First-principles data

formula; symmetry; case; method; remark; result
Rb2ZrBr6; Fm-3m; on the lattice of Rb2ZrCl6; rMGGAC; -; calculated E_gap 3.3 eV
LaPd₂Sn₂; C2/m, #12; -; GAM; doubtful: it relaxed to a cell whose proportions differ from the given one's by over 8%; D(E) averaged from about 0.2 eV below to about 0.2 eV above E_F 0.719 states/eV per atom
Rb3K3Te2SSe3; R3; -; PET-OMat-S (machine-learned potential); -; "isotropic shear modulus μ (Hill approximation) 6.12 GPa; Young's modulus E in the Hill approximation 15.86 GPa; Γ-point frequency of the computational cell's topmost phonon branch 335.5 cm^-1; RbKTeSe–RbKSSe mixing energy (P3m1 endmembers as reference) 4.619 meV per atom; Poisson's ratio (Hill) 0.296; longitudinal sound speed in the polycrystalline material 2.624 km/s"
ScCu₂GaO₄; P3̄m1, #164; pressure: 4 GPa; PBEsol; -; "lowest ω_opt(Γ) (< 0 if imaginary) 40.10 cm^-1; Tr(κ_L)/3 at room temperature 13.10 W/m·K; in-plane (⊥ c) lattice thermal conductivity at room temperature 11.48 W/m·K; κ_L,c(300 K) 16.34 W/m·K; average κ_L at room temperature (isotopically pure) 13.28 W/m·K"